formula & space group & case & method & remark & result \\
\hline
MnNi$_2$Cu & I4/mmm, tetragonal & - & DFT-PBEsol & - & lattice constant a 3.594 Å; lattice constant c 6.826 Å; density 8.885 g/cm³; mean distance to the nearest neighbour 2.478 Å; shortest distance between two atoms 2.478 Å \\
Y2HfO5 & Cmcm & (001) surface, 5.4 Å film & DFT-PBEsol & - & surface energy 1.44 J/m2 \\
Ta2Fe3Co & P63/mmc & (10-10) surface, 4.1 Å film & HSE03 & - & net magnetic moment 1.63 μB/atom \\
roquesite (CuInS$_2$) & - & Br replacing S, 1/16 substitution & DFT-PBEsol & - & substitution energy 1.02 eV \\
K$_2$PbSnAs$_2$ & P3m1, trigonal & (11$\bar{2}$0)-oriented surface, film 4.2 angstroms in thickness & HISS+SOC & - & electron affinity 2.47 eV \\
Sc$_2$MnPd$_9$ & P4/mmm, tetragonal & Hf replacing Sc, 1/4 substitution & DFT-HSE06 & - & density of states within about 0.4 eV of the Fermi level 0.475 states/eV per atom; spin polarisation near the Fermi level -6.11 %; net spin moment of the cell 9.553 μB; largest spin moment on one atom 4.540 μB \\
Zr2Ru3PdSi3 & Amm2 & (110) surface, 3.5 Å film & r²SCAN+SOC & - & work function 3.97 eV \\
Zr$_2$Ti$_4$CrN$_7$ & I4/mmm, tetragonal & - & DFT-r2SCAN & not the ground state & lattice constant a 3.090 Å; lattice constant c 30.26 Å \\
In$_2$GaAs$_2$Sb & I$\bar{4}$m2, tetragonal & (100)-oriented surface, film 10.7 angstroms in thickness & DFT-HSE06 & - & ionization energy 4.92 eV \\
BaAg$_2$VS$_4$ & I222, orthorhombic & (010)-oriented surface, film 3.5 angstroms in thickness & LDA+SOC & - & net magnetic moment 0.12 μB/atom \\
Ba$_3$CaLa$_2$N$_4$ & Pm, monoclinic & - & r²SCAN+D3(BJ) & - & density of states within about 0.4 eV of the Fermi level 0.285 states/eV per atom; energy of mixing from Ca2LaN2 and Ba2LaN2 in the R-3m structure 8.423 meV/atom \\
In$_2$GaN$_3$ & C222$_1$, orthorhombic & S replacing N (next to 1 Ga and 3 In), 1/12 substitution & DFT-r2SCAN & - & lattice constant a 4.941 Å; lattice constant b 14.64 Å; lattice constant c 4.912 Å; mean distance from the doped site to its 4 nearest neighbours 2.432 Å; change in volume per atom 5.378 % \\